First-principles data

- beta-NV2 (P-31m): phonons alone in PBEsol, at 300 K electron mean free path at 300 K 4.3 nm
- Ca2Pd2Ga (C2/c): phonons alone in r²SCAN, at 300 K electron mean free path at 300 K 20.8 nm, resistivity due to phonon scattering at 300 K, calculated with the r2SCAN functional and any correction for spin-orbit interaction 18.90 uOhm cm
- S5Sc5Se (C2/m): phonons alone in PBEsol, at 300 K electron mean free path at 300 K 6.4 nm
- Sc4TaN5 (I4/m): phonons alone in PBEsol, at 300 K electron mean free path at 300 K 8.7 nm
- N2Sc2Ti (Immm): phonons alone in PBEsol, at 300 K electron mean free path at 300 K 5.4 nm
- LuCu4Be (R3m): the Boltzmann equation for a metal (on r²SCAN's electron-phonon coupling, with PBEsol's spin-orbit correction) electron mean free path at 300 K 9.0 nm, resistivity due to phonon scattering at 300 K, calculated with the r2SCAN functional and any correction for spin-orbit interaction 14.48 uOhm cm, ρ(300 K) for 8 nm × 8 nm wire (r2SCAN, SOC-corrected where applicable) 28.4 uOhm cm, Drude relaxation time at 300 K (r2SCAN, with any spin-orbit correction) 13.1 fs, ratio of worst-direction to best-direction resistivity in r2SCAN, after any SOC correction 1.09, lowest principal value of ρ_e-ph at 300 K from r2SCAN with any correction for spin-orbit interaction 13.65 uOhm cm
- VMo7 (P4/mmm): phonons alone in PBEsol, at 300 K electron mean free path at 300 K 13.1 nm
- LuNiSi2 (Cmcm): the Boltzmann equation for a metal (on r²SCAN's electron-phonon coupling, with PBEsol's spin-orbit correction) electron mean free path at 300 K 8.5 nm, resistivity due to electron-phonon scattering at 300 K 18.08 uOhm cm, ρ(300 K) for 8 nm × 8 nm wire (r2SCAN, SOC-corrected where applicable) 28.1 uOhm cm, Drude relaxation time at 300 K (r2SCAN, with any spin-orbit correction) 11.3 fs, ratio of worst-direction to best-direction resistivity in r2SCAN, after any SOC correction 2.07, lowest principal value of ρ_e-ph at 300 K from r2SCAN with any correction for spin-orbit interaction 14.66 uOhm cm
- As2PtSr2 (C2/m): phonons alone in PBEsol, at 300 K electron mean free path at 300 K 4.2 nm
- CrB-type NbB (Cmcm): phonons alone in PBEsol, at 300 K electron mean free path at 300 K 17.0 nm
- antiperovskite CLa3Sn: the Boltzmann equation for a metal (on r²SCAN's electron-phonon coupling, with PBEsol's spin-orbit correction) electron mean free path at 300 K 3.0 nm, resistivity due to electron-phonon scattering at 300 K 91.15 uOhm cm, ρ(300 K) for 8 nm × 8 nm wire (r2SCAN, SOC-corrected where applicable) 115.6 uOhm cm, Drude relaxation time at 300 K (r2SCAN, with any spin-orbit correction) 6.1 fs, ratio of worst-direction to best-direction resistivity in r2SCAN, after any SOC correction 1.00, lowest principal value of ρ_e-ph at 300 K from r2SCAN with any correction for spin-orbit interaction 91.15 uOhm cm
- ScHf3N4 (Pm-3m): the Boltzmann equation for a metal (on r²SCAN's electron-phonon coupling, with PBEsol's spin-orbit correction) electron mean free path at 300 K 6.6 nm, resistivity due to electron-phonon scattering at 300 K 12.73 uOhm cm, ρ(300 K) for 8 nm × 8 nm wire (r2SCAN, SOC-corrected where applicable) 20.0 uOhm cm, Drude relaxation time at 300 K (r2SCAN, with any spin-orbit correction) 6.0 fs, ratio of worst-direction to best-direction resistivity in r2SCAN, after any SOC correction 1.00, lowest principal value of ρ_e-ph at 300 K from r2SCAN with any correction for spin-orbit interaction 12.73 uOhm cm